DFT results

Task: estimate the r2SCAN, against HSE06's band edges result for a Zn interstitial defect in barium lutetium oxide (Ba3Lu2O6) [I4/mmm, No. 139].
Answer: donor level below the CBM 0.51 eV and distance of the deepest charge transition level from the closer band edge 0.51 eV